Computed values

## MgHg2Se3 (Imm2)
r²SCAN results
net magnetic moment: 0.00 μB per atom

## strontium niobium oxide (SrNb8O14) (Pbam, No. 55)
GGA-PBEsol results
net magnetic moment: 0.00 μB per atom

## intermetallic Hf2Zn3 (Cmcm, No. 63)
r²SCAN results
net magnetic moment: 0.00 μB per atom

## Ba7CdGa32O56 (C2)
r²SCAN results
net magnetic moment: 0.00 μB per atom

## intermetallic K2Hg7 (P-3m1, No. 164)
r2SCAN+rVV10 results
net magnetic moment: 0.00 μB per atom

## LaHg3 (P63/mmc)
r²SCAN results
net magnetic moment: 0.00 μB per atom

## Al4GeS4 (F-43m)
r²SCAN results
net magnetic moment: 0.00 μB per atom

## ScSe2S (Cmcm, No. 63)
r2SCAN+rVV10 results
net magnetic moment: 0.00 μB per atom

## zirconium chromium antimonide (Zr5CrSb2) (I4/mcm, No. 140)
GGA-PBEsol results
net magnetic moment: 0.00 μB per atom

## SrPt3O6 (Cmmm)
r²SCAN results
net magnetic moment: 0.00 μB per atom

## Ta4SeS (P4mm)
r2SCAN+D4 results
net magnetic moment: 0.00 μB per atom

## cadmium zinc oxide (CdZn26O27) (F-43m, No. 216)
HSE results
net magnetic moment: 0.00 μB per atom